DFT (LDA) gives a 2D sheet of AlPd4RuI2 [No. 139] (layer count 1) (remark: doubtful: it includes the strain energy of another functional's geometry) a ΔH_f of -0.37 eV atom⁻¹.

DFT-r2SCAN gives Tl3AsSe2S [Cm] a ΔH_f of -0.39 eV atom⁻¹.

Measurements on BaCl2 (Pnma) find a formation enthalpy of -860.1 kJ/mol (298.15 K). PBE+D3(BJ) predicts that orthorhombic barium dichloride has a ΔH_f of -2.80 eV atom⁻¹.

DFT-PBE predicts that NbTaN2 [No. 6] has a ΔH_f of -1.19 eV atom⁻¹.

As measured, Al5Co2 (P63/mmc) has a formation enthalpy of -294 kJ/mol, or -0.435 eV/atom (ε). DFT-r2SCAN predicts that Al5Co2 [No. 194] has a ΔH_f of -0.43 eV atom⁻¹.

PET-OMat-S (machine-learned potential) gives Al3NiPtTi [No. 38] a ΔH_f of -0.65 eV atom⁻¹.

DFT-PBEsol gives ZnK4As2 [No. 166] a ΔH_f of -0.42 eV atom⁻¹.

DFT-PBE gives RbBSe3 [P21/c] (remark: doubtful: it includes the strain energy of another functional's geometry) a ΔH_f of -0.54 eV atom⁻¹.

SevenNet-l3i5 (machine-learned potential) gives Mg4Cd3O7 [C2/m] a ΔH_f of -1.90 eV atom⁻¹.

DFT-PBE gives AlNiY [No. 189] a ΔH_f of -0.61 eV atom⁻¹.

PBE+D3(BJ) gives Ga2TeSe [P-3m1] a ΔH_f of -0.41 eV atom⁻¹.

r²SCAN+D3(BJ) gives Ga2InN3 [No. 8] (remark: doubtful: it includes the strain energy of another functional's geometry) a ΔH_f of -0.44 eV atom⁻¹.